BaNi2As2O8 (R-3) by PW91 (remark: doubtful: it includes the strain energy of another functional's geometry) -> formation energy per atom -1.38 eV/atom
Sr2ZrNbO6 (P4/mmm) by r2SCAN -> formation energy per atom -3.30 eV/atom
IrPdGe (iridium palladium germanide) (P4/nmm) by PET-OMAD-S (machine-learned potential) -> formation energy per atom -0.29 eV/atom
intermetallic AuAg12In3 (Pmmm) by PET-OMAD-S (machine-learned potential) -> formation energy per atom -0.05 eV/atom
ordered NiSi0.75Ge0.25 (Pm) by PBE -> formation energy per atom -0.41 eV/atom
Al4SbP3 (P-43m) by PET-MAD-S 1.6 (machine-learned potential) -> formation energy per atom -0.55 eV/atom
CsCrCl3 (C2/m) by r2SCAN (remark: not the ground state; doubtful: it includes the strain energy of another functional's geometry) -> formation energy per atom -1.81 eV/atom
intermetallic HfCo2Cu (P3m1) by MACE-MPA-0 (machine-learned potential) -> formation energy per atom 0.27 eV/atom